r2SCAN run on Nb₅Ta₂Ti₂ [P1̄] finished: imaginary part of the dielectric constant due to interband transitions at 3 eV = 17, imaginary part of the dielectric constant due to interband transitions at 5 eV = 16
r2SCAN+rVV10 run on C₈H₈HgN₄S₂ [Fdd2] finished: effective electron mass in the a direction = 0.84 m0, c-axis electron effective mass = 15 m0, electron m* (∥ b) = 16 m0